Calculated properties

compound; space group; system; functional; remark; result; lab value
NbAl; C2/m; -; PBEsol+DMFT; -; "largest paramagnetic-state d-shell local moment at long times 0.108 μ_B; largest instantaneous d-shell magnetic moment 1.719 μ_B; m*/m_band 1.100"; -
LiPbNO; R3m; -; DFT-HSE06; -; theoretical band gap Eg 0.73 eV; -
Na2PbSnCl6; R3; -3% strain applied along the [0001] axis; DFT-PBEsol; without LO-TO splitting; highest phonon wavenumber at q = 0 (without LO–TO splitting) 228 cm-1; -
La2SrSnO6; R-3; -; HSEsol; -; theoretical min. direct gap 5.743 eV; -
Cd4SSe2Te; P2/m; -; DFT-HSE06; without LO-TO splitting; highest phonon wavenumber at q = 0 (without LO–TO splitting) 178 cm-1; -
CaThF6; Fm-3m; -; DFT-HSE06; -; heat of formation -4.19 eV atom⁻¹; -
TaV3Si2C2; P3m1; -; DFT-r2SCAN; -; volume 11.9 A^3/atom; -
La2NiSn3; Pmm2; lattice fixed to that of La2NiGe3; DFT-HSE06; -; density of states within about 0.2 eV of the Fermi energy 0.311 states/eV per atom; -
ZnHg3TeSe3; Cm; -; DFT-r2SCAN; without LO-TO splitting; highest phonon wavenumber at q = 0 (without LO–TO splitting) 200 cm-1; -
Ga4BSb5; R3m; -; SevenNet-0 (machine-learned potential); -; heat of formation 0.06 eV atom⁻¹; -
Mg2Pb3; R-3m; +3.6% shear strain between [0001] and [11-20]; PET-OMAD-S (machine-learned potential); without LO-TO splitting; highest phonon wavenumber at q = 0 (without LO–TO splitting) 195 cm-1; -
Ti2ZnSn; P4/mmm; -; DFT-r2SCAN; -; electrical resistivity at 300 K 38.0 micro-ohm cm; -
RuPtZnAl; F-43m; -; revTPSS; -; heat of formation -0.63 eV atom⁻¹; -
Cu3As2O8; P-1; -; DFT-HSE06; not the ground state; magnetic moment per atom 0.23 Bohr magnetons per atom; -
MgZnTe2; Pmc21; -1.2% biaxial strain in the (100) plane; DFT-r2SCAN; -; "distance from magnesium to the furthest atom in its first coordination sphere 2.782 Å; strain component in the direction normal to (100) 1.085 %"; -
Zr5Pt3; P-4m2; -; PET-MAD-S 1.6 (machine-learned potential); -; heat of formation -0.74 eV atom⁻¹; -
beta-Sn; I4_1/amd; +0.8% biaxial strain parallel to (100); DFT-r2SCAN; -; "c lattice constant 3.231 Å; density ρ 7.094 g/cm3; mean nearest-neighbour distance 3.043 Å; shortest bond length from Sn to its first coordination sphere 3.043 Å; distance from tin to the furthest atom in its first coordination sphere 3.231 Å; strain component in the direction normal to (100) -0.816 %"; "unstrained Sn (white (β), I41/amd): density = 7.28 g/cm³ (298 K); unstrained Sn (white tin (tetragonal), I41/amd): a = 5.82, c = 3.16 Å"
Bi3SbS4Te2; Pm; -; HSE06+D3(BJ); -; "shear modulus (VRH average) 24.48 GPa; VRH-averaged elastic modulus E 61.19 GPa; Γ-point frequency of the computational cell's topmost phonon branch 267.3 cm-1; Poisson's ratio (Voigt–Reuss–Hill average) 0.250"; -
Pb5S3Se2; R-3m; -4.5% strain applied along the [0001] axis; optB88-vdW; -; volume 28.8 A^3/atom; -
RbCdInCl6; P312; -; DFT (LDA); doubtful: it includes the strain energy of another functional's geometry; heat of formation -1.49 eV atom⁻¹; -
V6CN5; Amm2; lattice fixed to that of Ta6CN5; DFT-PBEsol; -; electrical resistivity at 300 K 42.3 micro-ohm cm; -
WMo3Ru4; P-6m2; -; OFR2; -; density of states within about 0.2 eV of the Fermi energy 0.872 states/eV per atom; -
Pd2AuAgSn; P3m1; -; SCAN; -; density of states within about 0.2 eV of the Fermi energy 0.433 states/eV per atom; -
RbAsTe2; R3m; -; HSE12s; -; theoretical min. direct gap 1.644 eV; -